First-principles data

AuGaAl (space group F-43m) | SevenNet-0 (machine-learned potential) | softest optical mode frequency at q = 0 (negative if unstable): 137.1 cm⁻¹
ZrTi₂MoN₄ (space group R3m), at p = 4.5 GPa | GGA-PBE | a-axis lattice constant: 3.064 Å | unit-cell parameter c: 30.08 Å | density: 6.902 g cm⁻³ | average nearest-neighbor distance: 2.147 Å | min. Ti–1NN distance: 2.107 Å | longest Ti–X distance (X = first-shell neighbor): 2.152 Å